| Compound | Space group | Case | Functional | Remark | Result |
|---|---|---|---|---|---|
| PtSSe | - | sheet, two layers, parallel, Se over S | PBE+D3(BJ) | doubtful | ionization potential 6.24 eV |
| YPtZn | I4mm | - | r2SCAN+rVV10 | - | density of states within about 0.4 eV of the Fermi level 0.366 states/eV per atom |